Calculations on a (130)-oriented Ca$_4$YO$_{10}$B$_3$ surface [Cm] with r2SCAN+rVV10 yield a surface energy σ of 1.22 J/m². With DFT (r2SCAN), we obtain for a (30$\bar{4}$)-oriented NbCaO$_4$ surface [P2$_1$/c] a surface energy σ of 0.94 J/m². With r2SCAN+rVV10, we obtain for a (120)-oriented HgAg$_2$SiSe$_2$S$_2$ surface [Pmn2$_1$] a surface energy σ of 0.32 J/m². Calculations on a (221)-oriented B2 AlGd surface with DFT (r2SCAN) yield a surface energy σ of 1.25 J/m². With r2SCAN+rVV10, we obtain for a (210)-oriented CuAu-I Ga$_{0.5}$Al$_{0.5}$As surface a surface energy σ of 1.18 J/m². Calculations on a (100)-oriented CrGaO$_3$ surface [C2/c] with DFT (r2SCAN) yield a surface energy σ of 1.26 J/m². Calculations on a (331)-oriented MnHf$_2$ surface [Fd$\bar{3}$m] with DFT (r2SCAN) yield a surface energy σ of 2.06 J/m². Calculations on the (102) surface of Ba5Ga2Bi [I4/mcm] with DFT (r2SCAN) (remark: perhaps lowered by a distortion) yield a surface energy σ of 0.43 J/m².